Crystal, Space group, Method, Average volume per atom [Å3/atom]
Si3Sb4, "Fd-3m, cubic", MS2, 25.4